{"formula": "single water molecule incorporated molecularly or as two hydroxyl groups in amorphous indium gallium zinc oxide (In:Ga:Zn = 1:3:6)", "case": "charge 0, as two hydroxyls, with O bonded to Zn at 2.01 Å, Zn at 2.22 Å, In at 2.28 Å, and O bonded to Ga at 2.06 Å, In at 2.17 Å, In at 2.20 Å", "xc": "r2SCAN", "remark": "a learned potential made the glass", "highest harmonic LVM wavenumber of the defect in a rigid host [cm^-1]": 3297, "mean atoms-in-molecules (AIM) charge of that oxygen [e]": -1.31}
{"formula": "Cl on O's site in amorphous Ga-Zn oxide (Ga:Zn = 5:1)", "case": "charge +1, as a chloride ion, with Cl bonded to Ga at 2.15 Å, Ga at 2.59 Å", "xc": "r2SCAN", "remark": "a learned potential made the glass", "highest harmonic LVM wavenumber of the defect in a rigid host [cm^-1]": 358, "AIM charge q(Cl) of that atom [e]": -0.62}
{"formula": "fluorine substituting for oxygen in amorphous InGaZnO4 with a low density of 4.75 g/cm³", "case": "charge -1, as a fluoride ion, with two electrons trapped near it, with F bonded to Ga at 1.84 Å, In at 2.22 Å", "xc": "r2SCAN", "remark": "a learned potential made the glass; in a larger cell the conduction band may take its electrons", "highest harmonic LVM wavenumber of the defect in a rigid host [cm^-1]": 511, "AIM charge q(F) of that atom [e]": -0.79}
{"formula": "F_i in a-In-Ga-Zn-O (In:Ga:Zn = 1:2:1)", "case": "charge -1, as a fluoride ion, with F bonded to Ga at 1.81 Å", "xc": "r2SCAN", "remark": "a learned potential made the glass", "highest harmonic LVM wavenumber of the defect in a rigid host [cm^-1]": 508, "AIM charge q(F) of that atom [e]": -0.77}
{"formula": "Cl_O defect in a-In-Ga-Zn-O with a cation ratio of In:Ga:Zn = 4:1:1", "case": "charge +1, as a chloride ion, with Cl bonded to In at 2.57 Å, In at 2.64 Å, In at 2.87 Å, In at 2.94 Å", "xc": "r2SCAN", "remark": "a learned potential made the glass", "highest harmonic LVM wavenumber of the defect in a rigid host [cm^-1]": 284, "AIM charge q(Cl) of that atom [e]": -0.67}
{"formula": "F_O defect in a-In-Ga-Zn-O with a cation ratio of In:Ga:Zn = 2:1:2", "case": "charge +1, as a fluoride ion, with F bonded to Ga at 1.94 Å, Zn at 2.24 Å, Zn at 2.38 Å, Zn at 2.46 Å", "xc": "r2SCAN", "remark": "a learned potential made the glass", "highest harmonic LVM wavenumber of the defect in a rigid host [cm^-1]": 371, "AIM charge q(F) of that atom [e]": -0.80}
{"formula": "O_i in a-In-Ga-Zn-O (In:Ga:Zn = 10:1:1)", "case": "charge -2, as an oxide ion, with O bonded to In at 2.06 Å, In at 2.22 Å, In at 2.33 Å", "xc": "r2SCAN", "remark": "a learned potential made the glass", "highest harmonic LVM wavenumber of the defect in a rigid host [cm^-1]": 542, "AIM charge q(O) of that atom [e]": -1.30}
{"formula": "chlorine interstitial defect in a-In-Zn-O, In/Zn = 5/1", "case": "charge -1, as a chloride ion, with Cl bonded to In at 2.48 Å, Zn at 2.78 Å, In at 2.83 Å", "xc": "r2SCAN", "remark": "a learned potential made the glass", "highest harmonic LVM wavenumber of the defect in a rigid host [cm^-1]": 246, "AIM charge q(Cl) of that atom [e]": -0.67}
{"formula": "O_i in a-In2O3", "case": "charge -2, as an oxide ion, with O bonded to In at 2.07 Å, In at 2.18 Å, In at 2.24 Å, In at 2.26 Å", "xc": "r2SCAN", "remark": "a learned potential made the glass", "highest harmonic LVM wavenumber of the defect in a rigid host [cm^-1]": 532, "AIM charge q(O) of that atom [e]": -1.28}
{"formula": "interstitial F in amorphous In-Zn oxide (In:Zn = 1:1)", "case": "charge -1, as a fluoride ion, with F bonded to Zn at 2.07 Å, In at 2.27 Å, Zn at 2.50 Å", "xc": "r2SCAN", "remark": "a learned potential made the glass", "highest harmonic LVM wavenumber of the defect in a rigid host [cm^-1]": 314, "AIM charge q(F) of that atom [e]": -0.81}
{"formula": "fluorine interstitial defect in a-In-Zn-O, In/Zn = 2/1", "case": "fluoride-type F with two In nearest neighbors (2.19, 2.22 Å), defect in the -1 state", "xc": "r2SCAN", "remark": "a learned potential made the glass", "highest harmonic LVM wavenumber of the defect in a rigid host [cm^-1]": 357, "AIM charge q(F) of that atom [e]": -0.79}
{"formula": "F on O's site in amorphous In-Ga oxide (In:Ga = 2:1)", "case": "charge -1, as a fluoride ion, with two electrons trapped near it, with F bonded to Ga at 1.87 Å, Ga at 2.14 Å", "xc": "r2SCAN", "remark": "a learned potential made the glass; in a larger cell the conduction band may take its electrons", "highest harmonic LVM wavenumber of the defect in a rigid host [cm^-1]": 423, "AIM charge q(F) of that atom [e]": -0.79}
{"formula": "oxygen interstitial defect in a-In-Ga-O, In/Ga = 1/5", "case": "charge -2, as an oxide ion, with O bonded to Ga at 1.82 Å, Ga at 1.92 Å, In at 2.14 Å", "xc": "r2SCAN", "remark": "a learned potential made the glass", "highest harmonic LVM wavenumber of the defect in a rigid host [cm^-1]": 701, "AIM charge q(O) of that atom [e]": -1.31}
{"formula": "Cl on O's site in amorphous Ga-Zn oxide (Ga:Zn = 1:2)", "case": "charge +1, as a chloride ion, with Cl bonded to Zn at 2.40 Å, Ga at 2.44 Å, Zn at 2.64 Å, Zn at 2.79 Å", "xc": "r2SCAN", "remark": "a learned potential made the glass", "highest harmonic LVM wavenumber of the defect in a rigid host [cm^-1]": 264, "AIM charge q(Cl) of that atom [e]": -0.67}
{"formula": "F on O's site in amorphous In-Ga-Zn oxide (In:Ga:Zn = 2:1:3)", "case": "charge +1, as a fluoride ion, with F bonded to Zn at 2.13 Å, In at 2.20 Å, Zn at 2.21 Å, In at 2.58 Å", "xc": "r2SCAN", "remark": "a learned potential made the glass", "highest harmonic LVM wavenumber of the defect in a rigid host [cm^-1]": 349, "AIM charge q(F) of that atom [e]": -0.81}
{"formula": "N on O's site in amorphous In-Ga-Zn oxide (In:Ga:Zn = 3:1:1)", "case": "charge -1, as a nitride ion, with N bonded to Zn at 1.87 Å, Zn at 1.98 Å, In at 2.10 Å, In at 2.18 Å", "xc": "r2SCAN", "remark": "a learned potential made the glass", "highest harmonic LVM wavenumber of the defect in a rigid host [cm^-1]": 664, "AIM charge q(N) of that atom [e]": -1.53}